Simulation summary

crystal; space group; case; method; remark; volume [Å³/atom]
Sn3N4; I-43d; -; DFT (LDA); -; 14.3
NbSi4C3Ge2; P3m1; at 9 GPa; GFN1-xTB (tight binding); -; 13.1
Pb3S2Se; I4/mmm; -; LAK; -; 29.5
Al2NP; R3m; -; SevenNet-0 (machine-learned potential); -; 14.9
LaYAl2O6; P4/mmm; -; SevenNet-0 (machine-learned potential); -; 10.7
SnSiO4; Pnc2; -; MACE-MPA-0 (machine-learned potential); -; 10.2
MgZn2O3; P3m1; +3% biaxial strain in the (0001) plane; DFT-PBE; -; 12.6
Pd2Au3In2Sn3; P2/m; -; DFT-PBEsol; -; 20.6
HfZrTi2O8; Cm; -; r2SCAN+D3(BJ)-ATM; -; 13.2
Li3AuBr4; I4/mmm; -; PET-OMat-S (machine-learned potential); -; 22.4
NbZrMo2Si8; Amm2; -; DFT (r2SCAN); -; 14.9
PbSi4C5; I-4; -; DFT-PBEsol; -; 11.5
LaBiAl2O6; R3; -; PET-OMat-S (machine-learned potential); -; 11.2
Pb2HgSe3; P-3m1; -; MACE-MPA-0 (machine-learned potential); -; 28.0
TiTaCAl; R3m; -; DFT-PBE; -; 14.3
TaW3Se5Te3; Pm; +1.5% uniaxial strain along [100]; PBE+D3(BJ); doubtful: the cell may not be fully relaxed; 22.1
Ho2Ni15Ge2; R-3m; -; DFT-PBE; -; 12.8
NbW3S7Se; P3m1; -; rev-vdW-DF2; -; 18.6
SrRuN2; P4/nmm; -; DFT-PBE; -; 14.6
GeSi9; R3m; -; Tersoff (force field); -; 20.3
NbWS2Se2; Pm; -0.75% uniaxial strain along [010]; GFN1-xTB (tight binding); -; 17.4
In3Al5As8; Cm; -; DFT-PBEsol; -; 24.7
Cd2SnGeO6; R3; -; PET-OMAD-S (machine-learned potential); -; 11.4
WMoO4; Cm; at 3 GPa; PET-OMAD-S+D3(BJ) (machine-learned potential); -; 10.7